| formula | system | method | remark | ΔG‡(25 °C, largest rise from reactants or any earlier minimum) [kJ mol⁻¹] |
|---|---|---|---|---|
| aqueous SiH2(GeH3)-GeH3 + H3PO4 reaction (Si–Ge cleavage, SiGe cluster model) | 3 extra explicit H2O, [etchant] = 1 M, direct, adduct-free alternative to the lowest pathway found | ωB97M-V/SMD//B3LYP-D4 | this method missed its lab check; ωB97M-V's barriers for Ge and SiGe are far above those from measured etch rates | 116.4 |
| the aqueous cleavage of the Ge-Ge bond of GeH(GeH3)F-GeH3 (a cluster model of germanium) by HF2⁻ | 3 further explicit waters, etchant at 1 mol/L, an alternative to the lowest path found, direct path with no adduct | LC-ωPBE-D3(BJ)/SMD//B3LYP-D4 | this method missed its lab check; rough, as a constrained structure stands in for a saddle; ωB97M-V's barriers for Ge and SiGe are far above those from measured etch rates | 162.1 |